First-principles data

compound; space group; theory; remark; mean electron effective mass [electron masses]
triclinic TiHfLi4Na4O8; P-1; LAK; doubtful; 2.37